First-principles data

| formula | case | functional | remark | result |
|---|---|---|---|---|
| isolated slab with 3 metal-atom layers built from bulk ferroelectric Pca21 HfO2 in the (111) orientation | P ∥ c, 4 H2O(ads) per face and 1 H⁺ transferred (+ face → − face) per 45 Å² cell | r2SCAN+rVV10 | not checked against measurements | average bond length of OH coordinated to 2 cations on the positively polarized surface 2.18 Å; average QTAIM charge of OH with 2 cation neighbors at the surface with positive polarization charge -0.69 e; mean metal–H2O distance for H2O bonded to 1 metal atom at the positive polar face 2.28 Å; avg. Bader partial charge of H2O (bound to 1 cation, positive polar surface) -0.01 e |
| isolated slab with 5 metal-atom layers built from bulk ferroelectric Pca21 Hf0.5Zr0.5O2 in the (111) orientation | polar axis: c, ordering: alternate Hf and Zr planes, cell area: 45 Å², adsorbed per face: 4 H2O/cell, positive-to-negative face transfer: 1 H⁺/cell | r2SCAN+rVV10 | not checked against measurements | average M–(μ_2-OH) bond length at the P− surface 2.21 Å; mean Bader charge of μ_2-OH on the face at the negative end of the polarization -0.70 e; mean Bader charge of H2O bound to no cations (at the polarization's negative face) -0.02 e; average bond length of H2O coordinated to 1 cation on the negatively polarized surface 2.32 Å; mean q_Bader of H2O bound to 1 cation (P− surface) 0.01 e |